Computed values

InGaZnO4 in the amorphous phase, Ga atom (bonded to 5 O; 3.85 Å from the defect) at an O vacancy holding one H (charge -1; as H on metal; the missing O was bonded to 3 In and 1 Zn; nearest metals Zn at 1.7 Å, In at 2.0 Å, In at 2.3 Å, In at 2.3 Å and Zn at 3.0 Å) by r²SCAN (remark: such values missed their lab check; a learned potential made the glass; it may ionize in a larger cell; metals trap two of the electrons, and in HSE06 such forms are almost never as stable as charge +1) => quadrupole interaction constant C_Q of the ⁷¹Ga nucleus -7.5 MHz, quadrupolar asymmetry 0.39
non-crystalline In–Ga–Zn oxide with [In]:[Ga]:[Zn] = 1:2:1, Ga atom (bonded to 5 O at 1.88 to 2.04 Å) (the higher in coupling of 2 such), defect-free, quenched sample 4 by HSE06 on r2SCAN geometries (remark: such values missed their lab check; a learned potential made the glass) => quadrupole interaction constant C_Q of the ⁷¹Ga nucleus 15.2 MHz
non-crystalline In–Ga–Zn oxide with [In]:[Ga]:[Zn] = 1:3:2, Ga atom (bonded to 4 O at 1.80 to 1.86 Å), defect-free, quenched sample 5 by HSE06 on r2SCAN geometries (remark: such values missed their lab check; a learned potential made the glass) => quadrupole interaction constant C_Q of the ⁷¹Ga nucleus -14.1 MHz
Ga2O3 in the amorphous phase, Ga atom (bonded to 5 O; 3.84 Å from the defect) at an O vacancy (charge +2; the missing O was bonded to 3 Ga; nearest metals Ga at 1.8 Å, Ga at 2.2 Å, Ga at 2.4 Å, Ga at 2.4 Å and Ga at 3.2 Å) by r²SCAN (remark: such values missed their lab check; a learned potential made the glass; includes a lasting rearrangement of the glass) => quadrupole interaction constant C_Q of the ⁷¹Ga nucleus 5.8 MHz, quadrupolar asymmetry 0.70